Simulation summary

Formula  Symmetry  Case  Theory  Remark  Result
monoclinic gallium oxide  -  complex of an O-site vacancy and Ti substituting for Ga, Ga site with 6 O neighbours at a mean 2.00 Å and O site with 3 Ga neighbours at a mean 1.87 Å, magnetic moment 0 μ_B at q = +1 and 1 μ_B at q = 0  DD-r²SCAN  the pair isn't bound at some charges; the host also self-traps holes; such values missed their lab check  FWHM at 0 K of the luminescence from hole capture by a centre of charge 0 0.54 eV
cubic Sc2O3  Ia-3  vacancy of O, net spin 1 μB at charge +1 and 0 μB at charge 0  DD-r²SCAN  such values missed their lab check  luminescence band width at 0 K for capture of an electron by the defect with charge +1 0.53 eV; FWHM at 0 K of the luminescence from hole capture by a centre of charge 0 0.56 eV